First-principles data

binary-encounter-Bethe (BEB) theory on G0W0 levels//ωB97X-D3(BJ) gives gaseous InMeCl2 (name: dichloro(methyl)indium) (remark: not checked against measurements) an electron ionization (EI) cross-section peak energy of 72 eV.
ωB97M-V//r2SCAN+rVV10 predicts that the ligand transfer Cl* + Zn(CH3)2 → CH3* + ZnCl(CH3), which hands CH3 to a top Hf atom (originally bonded to 4 O and 3 Cl) on Cl-covered monoclinic HfO2(-111), 9.2 Cl atoms/nm² (1.31 nm² surface cell) (remark: not checked against measurements; a far lower form of the product probably exists; includes the strain of a crowded layer; the product has a lower form) has an energy of the separated products relative to the separated reactants of 1.50 eV and a desorption energy (E_des) of the gas-phase product of 0.99 eV.
r²SCAN gives a Ga atom (neighbours O at 1.86, 1.87, 1.90, 1.91 and 2.22 Å; nearest metal Ga at 2.86 Å; 3.27 Å from the defect) at an O vacancy (charge +2; the missing O was bonded to 3 Ga; nearest metals Ga at 1.8 Å, Ga at 2.1 Å, Ga at 2.4 Å, Ga at 2.8 Å and Ga at 3.3 Å) in amorphous Ga2O3 (remark: not checked against measurements; a learned potential made the glass; the structure isn't a minimum in HSE06; includes a lasting rearrangement of the glass; without the cell's charged background, about 0.2 eV higher per unit of positive charge; with the core hole its sign may differ) an initial-state gallium 1s core-electron binding energy minus its mean value in the film without defects of 0.35 eV and an initial-state Ga 1s core-level shift (CLS) from the same atom's binding energy in the pristine structure of 0.49 eV.
HSE06-D3(BJ)//r2SCAN+rVV10 with a ωB97M-V cluster correction predicts that the etch step (*Ge)2(*GeH)Si(OH) + HF(g) + HF(g) → (*Ge)(*GeH)SiF(OH) + *GeH + HF(g) (HF breaking the Si-Ge back bond, with a second HF as the proton's relay) on Si0.5Ge0.5(100), with OH on each dimer's Si and H on its Ge, on alternate sides of the row (at the Si that starts bonded to O at 1.66, Ge at 2.39, Ge at 2.39 and Ge at 2.46 Å, whose 2.39 Å bond breaks, 1.22 nm² cell) (remark: not checked against measurements; a better way to the gas may need less; one random arrangement of the alloy) has a desorption energy of the gas-phase product of 0.30 eV.
rev-vdW-DF2 on r2SCAN+rVV10 geometries predicts that the reaction Si-CH3 + H2S → Si-SH + CH4 of one molecule with one Si-CH3 bond in porous organosilicate glass (SiCOH) with two methyl groups to three Si (modelled as Si27C18O45H54) (at one 1.84 Å bond picked for a low transition state, with the attacked Si bonded to 3 O and 1 C, and the leaving C to 3 H and 1 Si at angles of 111°, 111° and 111° to the bond) (remark: not checked against measurements; the glass is a bond-switching model) has an energy of the pre-reaction complex relative to the gas-phase molecule and the bare glass of -0.39 eV.
transition-state theory on rev-vdW-DF2//r2SCAN+rVV10 gives the reaction Si2H5* + H* → SiH2* + SiH4(g) (elimination from an adsorbed fragment; the group's SiH3 leaves with the other site's H, and its Si atom bonds to that site) at the two atoms of one dimer (Ge-Si2H5 and Ge-H) on Ge(001)-(2×1) with all other surface sites capped by H (2.56 nm² surface cell) (remark: not checked against measurements; a lower path may exist; a spin crossing wasn't calculated) a log10 of the rate constant in s⁻¹ at 300 °C of -3.4, a log10 of the rate constant in s⁻¹ at 400 °C of -0.8 and a log10 of the rate constant in s⁻¹ at 500 °C of 1.2.
r2SCAN+rVV10 gives a B atom (bonded to 3 Cl, and to O of the surface) of intact adsorbed BCl3 on amorphous Si2N2O with 1.7 NH2, 3.4 OH and 3.4 NH per nm² (coverage 0.85 per nm²) (remark: one small patch, and a learned potential made the glass; the surface is metastable, as it has a lower form; a bond of the surface opens) a min. B-Cl bond distance of 1.85 Å, a maximum B–Cl bond length of 1.95 Å, a B–O bond length to the surface of 1.40 Å and a vertical distance above the highest heavy atom of the adsorbate-free surface of 0.3 Å.
DLPNO-CCSD(T)/CBS//B3LYP-D4 plus ωB97M-V/SMD solvation gives H3O⁺-mediated acid hydrolysis of Si(OH)3-F at the silicon–fluorine bond in aqueous media (associative attack at 1 molar etchant, with 4 more water molecules included explicitly) (remark: this method missed its lab check; probably too high, as the hydronium must stay beside the bond) a ΔG(separated reactants → reactant complex) at 25 °C of 22.9 kJ mol⁻¹, a Gibbs free energy of the first transition state (Si-O bond formation) relative to the separated reactants at 25 °C of 51.5 kJ mol⁻¹, a ΔG of the adduct intermediate with respect to the separate reactants at 25 °C of 47.7 kJ mol⁻¹, a Gibbs free energy of TS2 (Si–F bond cleavage with 3 H transfers) relative to the separated reactants at 25 °C of 104.8 kJ mol⁻¹ and a Gibbs free energy of the product complex relative to the separated reactants at 25 °C of 62.0 kJ mol⁻¹.
r2SCAN-D4/SMD//B3LYP-D4 with no outer waters gives the aqueous conversion of [Mn(H3SiO4)2(H2O)4] (octahedral, sextet, ligand bound by 2 O, protonated at O ×6) to [Mn(H3SiO4)2(H2O)2] (tetrahedral, sextet, ligand bound by 2 O, protonated at O ×6) (balanced by liquid water; ligand, in any protonation state: silicate) (remark: not checked against measurements) a Gibbs energy change under standard-state conditions at 25 °C of 15.0 kJ mol⁻¹.
r²SCAN predicts that the S–B complex (S_N–B_Ga) in GaN (charge +1, Cs symmetry, local vibrational mode: the 4th highest of 8, mainly a stretch of S-B, in a phonon gap) (remark: its lab check passed, but had no case like this) has a harmonic wavenumber ν̃ of 458 cm-1 and a harmonic LVM frequency for ¹⁰B instead of ¹¹B at the defect B site of 467 cm-1.
r²SCAN gives interstitial W in amorphous TiO2 (q = +6, E_F = E_g/2 above the VBM, average of the lowest-energy sites of all cells) (remark: not checked against measurements; a learned potential made the glass) a solution energy referenced to bulk W of -5.95 eV and a formation energy with μ_W set to the energy of an isolated W atom of -13.88 eV.
DD-PBE0 on HSE06 geometries gives Ni at the Sn position (Ni_Sn) in tetragonal rutile SnO2 (charge -2, spin 1, about D2h symmetry, nucleus: Ni with 6 O at 2.08 to 2.09 Å, part of the defect and with the most spin) a net unpaired spin inside the atomic Voronoi polyhedron of 1.763 electrons.
r2SCAN-D4//ωB97X-D3(BJ) gives the product complex of the gas-phase ligand exchange Pt(CH3)2(cod) + Al(C2H5)3 → Pt(C2H5)(CH3)(cod) + Al(C2H5)2(CH3) (singlet; cod: 1,5-cyclooctadiene) (remark: not checked against measurements) a relative enthalpy at 298 K (vs. separated reactants) of -57.2 kJ mol⁻¹.
PBEsol ΔSCF on r2SCAN+rVV10 geometries predicts that a C atom (bonded to 3 H and Al; C-Al 1.98 Å) of intact adsorbed AlHMe2 on pristine iridium (111) substrate (adsorbed at a surface density of 0.98 × 10¹⁴ per cm²) (remark: not checked against measurements; at best metastable, as a reacted form is lower) has a core-level C 1s binding-energy shift (relative to C bonded to 3 H and Al in gaseous AlHMe2, after adding the adsorbate-free surface's work function) of -1.05 eV.
transition-state theory on HSE06-D3(BJ)//r2SCAN+rVV10 predicts that the ligand transfer F* + SiCl4 → Cl* + SiFCl3, which hands Cl to a top In atom (originally bonded to 3 O and 3 F) on surface-fluorinated bixbyite In2O3(111) (F coverage: 3.4 atoms/nm²) (1.78 nm² surface cell) (remark: r2SCAN+rVV10 missed its lab check on barriers; the reagent may bind far more strongly at the surface's O) has a base-10 logarithm of the forward rate constant in s⁻¹ at 150 °C, with the adsorbed state as the initial state of 2.9, a base-10 logarithm of the forward rate constant in s⁻¹ at 250 °C, with the adsorbed state as the initial state of 4.5 and a base-10 logarithm of the forward rate constant in s⁻¹ at 350 °C, with the adsorbed state as the initial state of 5.7.
LAK ΔSCF on r2SCAN geometries gives an O atom (bonded to 3 Hf at 2.09 to 2.16 Å and 1 Ti at 2.32 Å; bonded to the added Ti; 4.3 Å into the monoclinic HfO2(010) from the electrode's outer plane) at Ti on Hf's site (3.2 Å into the monoclinic HfO2(010) from the electrode's outer plane) in a stack of Mo(110)–monoclinic HfO2(010)–Mo(110) junction with O added at an areal density of 5.6 nm⁻² (remark: atoms' shifts narrowly missed their lab check; one small model of the interface; the oxide's binding energies are probably too high) an O 1s XPS peak position in binding energy (E_F = 0, calibrated to one measured peak) of 530.81 eV.
HSE gives the O–Hf complex (O_i–Hf_La) in hexagonal La2O3 (charge +2, spin 1/2, about C1 symmetry, nucleus: La with 7 O at 2.32 to 2.73 Å, 2.65 Å from the atom with the most spin) (remark: the isotropic part lacks core polarization) a principal ¹³⁹La hyperfine coupling of smallest magnitude of -7.44 MHz, an intermediate-magnitude principal value of the ¹³⁹La hyperfine tensor of -7.59 MHz and a largest-magnitude principal value of the ¹³⁹La hyperfine tensor of 48.9 MHz.
LDA gives B1 BaO with 2 substitutional Mg on the Ba sublattice per 16-formula-unit supercell (a single unstressed quasi-random cell) (remark: not checked against measurements) a mixing energy relative to 0.875 rock-salt BaO + 0.125 rock-salt MgO of 187.1 meV per formula unit.
r2SCAN+rVV10 predicts that Mg cluster with 5 atoms on Mo(110) (lowest-energy geometry found, no chemical reaction with the support) (remark: this method missed its lab check; a larger cell may hold a lower, longer shape) has an energy cost of splitting off one atom as an isolated adatom of 0.21 eV.
RPBE ΔSCF on r2SCAN+rVV10 geometries gives a C atom (bonded to H, 2 C and Ru; one of 5 alike) of intact adsorbed RuCpEt(CO)2 on pristine copper (111) substrate (adsorbed at a surface density of 1.14 × 10¹⁴ per cm²) (remark: its lab check passed, but had no case like this; a charge-transfer final state, so the main line may lie higher) a C 1s core-level binding energy (CLBE, Fermi-level reference, aligned to one measured peak) of 285.24 eV.
r²SCAN predicts that substitutional C on the As site at the As-core 30° Shockley partial in BAs (F-43m) (Burgers vector 1/6⟨112⟩, line along ⟨110⟩, glide plane (111), core structure: glide set, with its core atoms paired along the line, one defect per 13.5 Å of line) (remark: this method missed its lab check in Si; the clean dislocation would itself be charged; includes the potential of a charged line, which depends on the cell) has a defect–dislocation binding energy for q = -1, positive for attraction of 0.85 eV.
HSE gives the N–Hf complex (N_O–Hf_Y) in cubic Y2O3 (charge +1, spin 1/2, on the Y site with 6 O at a mean 2.28 Å, about C1 symmetry, nucleus: O with 1 Hf at 2.17 Å and 3 Y at 2.30 to 2.33 Å, 2.77 Å from the atom with the most spin) a p contribution to the site's PAW-sphere spin magnetisation of 0.032 electrons.
r²SCAN gives Co on a Si site at the Σ5 (310)[001] symmetric tilt grain boundary of CaF2-type NiSi2 (area per solute atom of 0.92 nm²) (remark: not checked against measurements; a lower, rearranged form isn't counted; the fracture surfaces are metastable; the cut leaves faces that lie above the crystal's plain ones) a ΔW_sep per solute atom (Rice-Wang), solute at the most stable site of either fracture surface, negative for embrittlement of 0.30 eV, a change in work of separation per unit area (solute at its most stable site on either fracture surface) of 0.05 J/m² and a free-surface segregation energy ΔE_seg^FS in NiSi2, relative to the solute on a substitutional bulk site, for the most stable site on either fracture surface (negative = segregation favored) of 0.28 eV.
r²SCAN predicts that interstitial Bi in amorphous Ru50Ti50 (optimized from starting points in the largest free-volume pockets, avg. over sites) (remark: a learned potential made the glass) has an electrons lost by Bi at its resting site (Bader analysis) of -0.47 e, a Bader volume of Bi at its equilibrium site of 22.6 Å^3, a local magnetic moment of Bi in the relaxed position of 0 μB and a nearest-neighbour distance from Bi at its equilibrium position of 2.66 Å.
r2SCAN+rVV10 gives polar orthorhombic (Pca21) ZrO2 with Nd on 6.25% of the cation sites and compensating vacancies on 1.56% of the O sites (clamped to the polar phase's (111) plane at +2% biaxial strain, in its own lowest orientation, one quasi-random Zr30Nd2O63 cell) an effective coordination number of Nd of 6.6, a mean bond length around Nd of 2.368 Å, an effective coordination number of Zr of 6.5, a mean bond length around Zr of 2.150 Å, an effective coordination number of O of 3.3 and a mean bond length around O of 2.158 Å.
r2SCAN-D4/SMD//B3LYP-D4 predicts that the breaking of the Ge-O bond in a cluster model of SiGe, GeH(SiH3)2-OH, by HF with H3O⁺ participation in the aqueous phase (associative reaction path, 1 M etchant as a preformed complex, 3 added explicit waters) (remark: this method missed its lab check) has a relative Gibbs energy of TS1 (Ge-F bond forming and H transfer, 25 °C, separated reactants taken as zero) of 16.1 kJ mol⁻¹, a ΔG of the adduct intermediate with respect to the separate reactants at 25 °C of 10.2 kJ mol⁻¹ and a Gibbs free energy of the product complex relative to the separated reactants at 25 °C of 8.6 kJ mol⁻¹.
ωB97M-V//ωB97X-D3(BJ) gives the gas-phase reaction between Pt(CH3)2(CO)2 and atomic Cl yielding Pt(CH2)(CH3)(CO)2 and HCl by abstraction a κ_Eckart (highest TS, 100 °C) of 1, a κ_Eckart (highest TS, 200 °C) of 1, a κ_Eckart (highest TS, 300 °C) of 1 and a κ_Eckart (highest TS, 400 °C) of 1.
r2SCAN+rVV10 gives the reaction O-Ta(NMe2)2(OH)2* + H2O → O-Ta(NMe2)(OH)3* + HNMe2 (co-reactant's ligand exchange; following O-H* + Ta(NMe2)5 → O-Ta(NMe2)4* + HNMe2 and then O-Ta(NMe2)4* + H2O → O-Ta(NMe2)3(OH)* + HNMe2 and then O-Ta(NMe2)3(OH)* + H2O → O-Ta(NMe2)2(OH)2* + HNMe2; the grafted Ta is bonded to one O and one OH of the surface) on α-cristobalite SiO2(101) with a single-silanol surface concentration of 4.9 × 10¹⁴ cm⁻² (1.63 nm² supercell) (remark: this method missed its lab check on barriers) an activation energy from the adsorbed state of 0.35 eV, a transition state energy E_TS referenced to the non-interacting reactants of -0.46 eV, an E_a,rev (from adsorbed products) of 1.02 eV and an overall kinetic barrier (largest E_later − E_earlier over all pairs of states, counting desorption) of 1.36 eV.
r2SCAN+rVV10 with HSE06 band edges predicts that vanadium at the Sb position in BiSbTe3 (P2/m) (ordered phase of the alloy) (remark: an unsure finite-size correction; spin-orbit coupling matters here, and is left out; less sure for a partly filled d or f shell; this method missed its lab check) has a transition level ε(0/-) measured from the VBM of 0.09 eV and a transition level ε(0/-) measured down from the CBM of 0.52 eV.
r2SCAN+rVV10 predicts that the reaction OH* + H* → O* + H2(g) (elimination from an adsorbed fragment; the group's H leaves with the other site's H, and its O atom bonds to that site) at two neighbouring top atoms (Al-OH and Al-H) on H-passivated AlN(0001), except at the reaction site (three out of four top-layer atoms carry H, 1.00 nm² simulation cell) (remark: the surface rearranged as it relaxed) has a zero-point correction to the activation barrier, from the start of the path of -0.08 eV.
PBEsol on rescaled r2SCAN geometries predicts that ScAl (Pm-3m) (remark: not checked against measurements) has a bulk Sharvin conductance per unit area in the [10-1] direction at 300 K of 0.381 ×10¹⁵ S/m².
ωB97X-D3(BJ) predicts that the gas-phase TaI5···SiH(CH3)3 adduct formed prior to ligand exchange to TaHI4 and SiI(CH3)3 (singlet state) has a d(Si–I) for the bond formed by the reaction of 3.85 Å and a Mayer bond order of the Si–I bond formed in the reaction of 0.00.